[DFT (r2SCAN)] Sc2RuBi (P4/mmm, #123), hafnium-on-scandium substitution (Hf_Sc), 1 in 16: ΔE_sub = 0.51 eV
[MACE-MPA-0 (machine-learned potential)] GdInO3 (P63cm), Pb substituting for In, 1 in 6: ΔE_sub = 2.00 eV
[DFT-LDA] φ-AgIn2 (I4/mcm, #140), strontium-on-indium substitution (Sr_In), 1 in 16 (remark: doubtful: it includes the strain energy of another functional's geometry): ΔE_sub = -1.17 eV
[r²SCAN+D3(BJ)] Sr2CuO3 (Immm, #71), antimony-on-copper substitution (Sb_Cu), 1 in 5: ΔE_sub = 0.20 eV